Compound, Method, Remark, "Intrinsic activation energy of the surface step, from the adsorbed reactant [eV]"
the reaction CF3C(O)CC(CF3)O* → CC(CF3)O* + CF3CO* on Ir(100), rev-vdW-DF2, this method missed its lab check, 0.98